## MgO, Bᵢ defect, charge +3, defect conc. 1E20 cm-3, w/o free-carrier scattering
PBEsol (partly with r2SCAN force constants) + T-matrix and Boltzmann transport results
remark: the same calculation in r2SCAN missed its lab check on dopants that give free carriers; the defect's scattering is probably a little low
reduction of the lattice thermal conductivity at 300 K: 35 %
added thermal resistivity at 300 K: 10 m K/kW

## aqueous cleavage of the Si-As bond of SiH2(OH)-AsH2 (a cluster model of arsenic-doped silicon) by F⁻, 1 M etchant, 3 more waters treated explicitly, associative channel
LC-ωPBE-D3(BJ)/SMD//B3LYP-D4 results
remark: this method missed its lab check
Gibbs energy of the product complex relative to the separated reactants (25 °C): -31.6 kJ/mol

## IrAl₃ [P6₃/mmc]
rev-vdW-DF2 results
volume: 15 Å³ per atom

## amorphous InGaZnO₄, Ga atom (neighbours O at 1.84, 1.86, 1.88 and 1.88 Å; nearest metal In at 2.93 Å; 2.84 Å from the defect) at interstitial H (charge +1; as a hydroxyl; nearest metals Ga at 2.5 Å, Zn at 2.5 Å, Zn at 2.7 Å, Ga at 2.7 Å and Ga at 2.8 Å)
LAK on r2SCAN geometries results
remark: such values missed their lab check; a learned potential made the glass; includes a lasting rearrangement of the glass
quadrupole coupling C_Q of ⁷¹Ga: 18.7 MHz
field-gradient asymmetry η: 0.46

## gaseous ZnEt(OiPr), name: ethyl(isopropoxo)zinc
ωB97X-D3(BJ) results
zero-point energy: 4.443 eV

## hydroxyl-terminated α-Al₂O₃(0001) at a bridging OH coverage of 15.3 nm⁻², B atom (bonded to 3 H, and to O of the surface) of intact adsorbed BH3, areal coverage of 0.73 per square nanometer
r2SCAN ΔSCF on r2SCAN+rVV10 geometries results
remark: its lab check passed, but had no case like this
core-level B 1s binding energy (from the vacuum level of the adsorbate-free surface, calibrated to one measured line): 193.26 eV

## Fe–Pb pair (neutral atoms, isolated), lowest electronic state found, unrestricted calculation
scalar-relativistic MP2 results
remark: unlike r2SCAN's
net number of unpaired spins (1.1 Å apart): 2
net number of unpaired spins (1.8 Å apart): 6
net number of unpaired spins (2 Å apart): 6

## a parallel bilayer of H-MoTe2 in AbA BcB stacking, under a vertical pressure of 1 GPa, sites lettered from the bottom, anions in capitals
rev-vdW-DF2 results
remark: not checked against measurements; sensitive to the choice of valence shells
interlayer spacing between the facing atomic planes: 3.299 Å